Simulation summary

With PBEsol on HSE06 geometries, we obtain for Siᵢ in zinc blende SiGe (an ordered alloy, charge -1, spin 1/2, about C1 symmetry, nucleus: Ge with 2 Ge at 2.39 to 2.59 Å and 2 Si at 2.53 to 2.55 Å, part of the defect and with the most spin) (remark: the state is in doubt; probably depends on the cell's size; the isotropic part lacks core polarization) a ⁷³Ge isotropic HF parameter a of -0.40 MHz and a ⁷³Ge dipolar hyperfine constant T (A∥ = a_iso + 2T) of -5.74 MHz. With hybrid DFT (HSE06), we obtain for N on Ge's site in diamond-cubic Ge in Fd-3m (at the measured lattice, charge 0, spin 1/2, about C3v symmetry, nucleus: Ge with 4 Ge at 2.45 to 2.46 Å, 8.26 Å from the atom with the most spin, mean of 6 alike) (remark: probably depends on the cell's size; sensitive to the k-mesh; rough, as it's sensitive to the k-mesh; the isotropic part lacks core polarization) a ⁷³Ge isotropic HF parameter a of -7.96 MHz and a ⁷³Ge dipolar hyperfine constant T (A∥ = a_iso + 2T) of -0.19 MHz.